optB86b-vdW predicts that monoclinic Zr<sub>2</sub>CoNiSi<sub>2</sub> (space group C2/m) has a DOS near E<sub>F</sub> (about ±0.2 eV) of 0.609 states/eV per atom.
r2SCAN predicts that tetragonal Fe<sub>4</sub>Pt<sub>5</sub>Ni (space group P4/mmm) (at 1.5 gigapascals) has a DOS near E<sub>F</sub> (about ±0.2 eV) of 0.768 states/eV per atom, a spin polarization P close to the Fermi level of -62.06 % and a highest spin moment of any atom of 3.248 μ_B.
rSCAN predicts that tetragonal TaW<sub>5</sub>Mo<sub>4</sub> (space group P4/mmm) ((001) plane strained biaxially by -1.5%) (remark: doubtful) has a DOS near E<sub>F</sub> (about ±0.2 eV) of 0.508 states/eV per atom.
HSE06 gives tetragonal La<sub>4</sub>Ga<sub>2</sub>O (space group I4/mmm) a DOS near E<sub>F</sub> (about ±0.2 eV) of 0.438 states/eV per atom.
PBEsol predicts that orthorhombic TaMoAuAl<sub>5</sub> (space group Pmm2) ((100) plane strained biaxially by +0.5%) has a DOS near E<sub>F</sub> (about ±0.2 eV) of 0.302 states/eV per atom, an energy difference ΔE with respect to the unstrained lattice of 0.524 meV atom⁻¹ and a mean in-plane stress (negative in compression) of 1.089 GPa.
LDA (VWN) gives tetragonal HfPd<sub>2</sub>In (space group P4/mmm) (+1.5% [100] uniaxial strain) a DOS near E<sub>F</sub> (about ±0.2 eV) of 0.520 states/eV per atom and a mean Fermi speed of 4.073 10⁵ m/s.
LDA predicts that orthorhombic TaMnNi<sub>5</sub>Rh (space group Pmmm) (-0.8% [010] uniaxial strain) has a DOS near E<sub>F</sub> (about ±0.2 eV) of 0.819 states/eV per atom, a spin polarization P close to the Fermi level of 12.65 % and a highest spin moment of any atom of 3.190 μ_B.
r2SCAN predicts that rhombohedral MoAg (space group R-3m) has a DOS near E<sub>F</sub> (about ±0.2 eV) of 0.717 states/eV per atom, a mean Fermi speed of 6.327 10⁵ m/s and a relative energy vs. the Pmma polymorph of 22.01 meV atom⁻¹.
HSE06 gives cubic Y<sub>3</sub>SnN (space group Pm-3m) (remark: doubtful) a DOS near E<sub>F</sub> (about ±0.2 eV) of 0.413 states/eV per atom.
SCAN predicts that hexagonal Ta<sub>6</sub>FeAlGa (space group P-6) (+1% [0001] uniaxial strain) has a DOS near E<sub>F</sub> (about ±0.2 eV) of 0.544 states/eV per atom.
PBEsol predicts that trigonal ScTaNb (space group P3m1) has a DOS near E<sub>F</sub> (about ±0.2 eV) of 1.208 states/eV per atom, a mean Fermi speed of 2.958 10⁵ m/s, a Voigt–Reuss–Hill shear modulus of 45.35 GPa, an isotropic Young's modulus in the Voigt–Reuss–Hill (VRH) scheme of 122.1 GPa, a C<sub>11</sub> of 202.9 GPa and a C<sub>12</sub> of 111.9 GPa.
PBEsol gives hexagonal Zr<sub>6</sub>RuSi<sub>2</sub> (space group P-62m) a DOS near E<sub>F</sub> (about ±0.2 eV) of 1.054 states/eV per atom, a Voigt–Reuss–Hill shear modulus of 50.83 GPa, an isotropic Young's modulus in the Voigt–Reuss–Hill (VRH) scheme of 135.3 GPa, a C<sub>11</sub> of 208.9 GPa, a C<sub>12</sub> of 78.59 GPa and a C<sub>13</sub> of 119.0 GPa.
r2SCAN+D3(BJ) predicts that rhombohedral tantalum disulfide (space group R-3m) (+1% [0001] uniaxial strain) has a DOS near E<sub>F</sub> (about ±0.2 eV) of 0.503 states/eV per atom, an energy difference ΔE with respect to the unstrained lattice of 0.230 meV atom⁻¹ and a σ (uniaxial, tension positive) of 0.486 GPa.
LDA predicts that tetragonal NbSn (space group I4/mmm) has a DOS near E<sub>F</sub> (about ±0.2 eV) of 0.760 states/eV per atom and a mean Fermi speed of 3.474 10⁵ m/s.
HSE06 gives V2CSb (space group P63/mmc) (+3% biaxial strain in the (0001) plane) a DOS near E<sub>F</sub> (about ±0.2 eV) of 0.568 states/eV per atom, an energy difference ΔE with respect to the unstrained lattice of 24.78 meV atom⁻¹ and a mean in-plane stress (negative in compression) of 9.194 GPa.
HSE12 gives orthorhombic NbTiSe<sub>4</sub> (space group Cmmm) a DOS near E<sub>F</sub> (about ±0.2 eV) of 0.342 states/eV per atom.
GAM gives monoclinic Pb<sub>2</sub>ZnHgTe<sub>4</sub> (space group P2/m) (at 4.5 gigapascals) a DOS near E<sub>F</sub> (about ±0.2 eV) of 0.255 states/eV per atom.
WC gives hexagonal Pt<sub>2</sub>Si<sub>3</sub> (space group P6<sub>3</sub>/mmc) a DOS near E<sub>F</sub> (about ±0.2 eV) of 0.294 states/eV per atom.
HSE06 gives tetragonal Ti<sub>2</sub>InAl (space group P4/mmm) (ε<sub>biax</sub> = +1.6% in the (100) plane, all other strains zero) a DOS near E<sub>F</sub> (about ±0.2 eV) of 0.551 states/eV per atom, a mean Fermi speed of 4.284 10⁵ m/s, an energy difference ΔE with respect to the unstrained lattice of 7.250 meV atom⁻¹ and a mean in-plane stress (negative in compression) of 3.913 GPa.
SOGGA gives tetragonal YTi<sub>2</sub>Al<sub>4</sub> (space group I4/mmm) a DOS near E<sub>F</sub> (about ±0.2 eV) of 1.026 states/eV per atom.
TASK predicts that VCo6Ge (space group P4/mmm) (-1.5% biaxial strain in the (001) plane, other dimensions held) (remark: doubtful) has a DOS near E<sub>F</sub> (about ±0.2 eV) of 1.088 states/eV per atom, a spin polarization P close to the Fermi level of -66.26 % and a highest spin moment of any atom of 1.648 μ_B.
PBEsol predicts that orthorhombic Ag<sub>3</sub>Pd<sub>3</sub>InSb (space group Imm2) ((010) plane strained biaxially by +1.2%) has a DOS near E<sub>F</sub> (about ±0.2 eV) of 0.381 states/eV per atom, an energy difference ΔE with respect to the unstrained lattice of 2.888 meV atom⁻¹ and a mean in-plane stress (negative in compression) of 2.214 GPa.
WC predicts that RbCd4Bi3 (space group P4/mmm) (remark: doubtful) has a DOS near E<sub>F</sub> (about ±0.2 eV) of 0.189 states/eV per atom.
PBEsol gives tetragonal Nb<sub>3</sub>Si<sub>2</sub> (space group P4/mbm) a DOS near E<sub>F</sub> (about ±0.2 eV) of 0.668 states/eV per atom.